{"formula": "trigonal InGa2N3 (indium gallium nitride)", "sg": "P3m1, trigonal", "case": "Cd substituting for In (site 2 of 2), 1 of 6 replaced", "xc": "optB88-vdW", "theoretical widest gap near the Fermi level [eV]": 0.524, "theoretical gap between filled and empty levels [eV]": 0.000}
{"formula": "triclinic BiSb3Te6", "sg": "P1, triclinic", "case": "Cl substituting for Te (site 3 of 6), 1 of 18 replaced", "xc": "r2SCAN+D3(BJ)", "remark": "doubtful", "substitution energy [eV]": -0.5}